Computed values

Ti2SiGe (space group P-6m2) / r2SCAN meta-GGA (remark: doubtful) / density of states within about 0.2 eV of the Fermi level 0.329 states/eV per atom
RuCoNiAl (space group No. 216) / r2SCAN meta-GGA / magnetic moment 0.70 μB per atom
Ni3Zn2Al (space group No. 123), +1.2% [110] uniaxial strain / DFT (PBE) / lattice constant a 2.809 Å / lattice constant c 9.229 Å / density 7.612 g/cm³ / mean distance to the nearest neighbour 2.494 Å / shortest distance from Al to its first shell of neighbours 2.471 Å / longest distance from Al to its first shell of neighbours 2.809 Å
Ca3Ag3P2As (space group No. 174) / r2SCAN meta-GGA (remark: doubtful: it includes the strain energy of another functional's geometry) / formation energy -0.87 eV per atom
Pb2MgS3 (space group No. 164) / DFT-LDA / formation energy -0.96 eV per atom
Pb3CdSn2S6 (space group No. 65) / MACE-MPA-0 (machine-learned potential) / lowest optical phonon at the zone centre (negative if imaginary) -93.94 cm⁻¹
ordered AlP0.25As0.75 (space group No. 38) / SevenNet-0 (machine-learned potential) / shear modulus (Hill average) 36.74 GPa / Young's modulus (Hill average) 95.08 GPa / Poisson's ratio (Hill average) 0.294 / Vickers hardness (empirical estimate) 5.548 GPa / longitudinal speed of sound in a polycrystal 6.163 km/s / transverse speed of sound in a polycrystal 3.330 km/s
GaAlPSb (space group Pmm2) / MACE-MPA-0 (machine-learned potential) / bulk modulus 66 GPa
PdNiGe2 (space group No. 31), -2.4% [010] uniaxial strain / PET-OMat-S (machine-learned potential) / volume 15.2 Å³ per atom
WMoS2Te2, sheet, +3% biaxial strain in its plane / SCAN / ionization energy 5.34 eV
Li2TaVSe6 (space group No. 146) / WC / calculated band gap 0.30 eV
double perovskite Ba2FeMoO6 (space group Fm-3m) / PBE+U / lattice constant a 8.131 Å; vs expt.: a = 8.07 Å (cubic double perovskite)
InGaNAs (space group No. 25), -3% equibiaxial strain in (100) / DFT (PBEsol) (remark: doubtful) / energy relative to the unstrained cell 14.56 meV/atom
rock-salt indium nitride / DFT (PBE) / density of states within about 0.2 eV of the Fermi level 0.016 states/eV per atom / shear modulus (Hill average) 93.42 GPa / Young's modulus (Hill average) 234.4 GPa / elastic constant C11 249.8 GPa / elastic constant C12 114.2 GPa / elastic constant C44 115.8 GPa
HfSnTe4 (space group No. 164) / HSE06 hybrid DFT / calculated band gap 0.00 eV
LiLu4InS8 (space group No. 216) / PET-OMat-S (machine-learned potential) / volume 24.0 Å³ per atom
zinc-blende hafnium carbide / revPBE / calculated band gap 0.29 eV
In3GaAl2P6 (space group No. 156) / r2SCAN meta-GGA (remark: doubtful: it includes the strain energy of another functional's geometry) / formation energy -0.49 eV per atom
In4Se3S (space group P3m1), P3m1 order with 0% unlike pairs / SCAN (remark: doubtful: it includes the strain energy of another functional's geometry) / formation energy -0.64 eV per atom
Ni2GaAs (space group No. 26) / LAK / density of states within about 0.2 eV of the Fermi level 0.337 states/eV per atom
CoNi2Cu2 (space group No. 166), -1% equibiaxial strain in (0001) / EAM (force field) / energy relative to the unstrained cell 2.433 meV/atom / mean in-plane stress, positive in tension -3.522 GPa
ordered NaBr0.75Cl0.25 (space group No. 221), -1% equibiaxial strain in (001) / DFT (PBEsol) / electron effective mass 0.32 electron masses
C5Si (space group No. 156), +0.75% equibiaxial strain in (0001) / Tersoff (force field) (remark: doubtful: it relaxed to a cell whose proportions differ from the given one's by over 8%) / energy relative to the unstrained cell 18.44 meV/atom / mean in-plane stress, positive in tension 48.13 GPa
Zn2SnGeO6 (space group No. 146) / DFT (PBE) / electron effective mass 0.20 electron masses